BaMg2FeH8 in P-3m1, (0001) surface, ending in H over Ba, from the bulk band edges / DFT-r2SCAN / EA 2.14 eV
zircon-type hafnium orthosilicate, diffusion of interstitial helium, q=0 / DFT-HSE06 / migration barrier along [0 0 1] 0.05 eV
Cu6MgO8(111) surface in Fm-3m, #225, outermost layer O, subsurface 3 Cu / DFT-r2SCAN / work function 4.75 eV
Sr6Al7O16F in I-42d, #122, V_{O} center, crystallographic site 16e, x/a = 0.07, y/b = 0.19, z/c = 0.31 / DD-RSH-CAM (remark: further charges may be stable) / transition level (2+/0) above Ev 6.30 eV / transition level (2+/0) below Ec 1.40 eV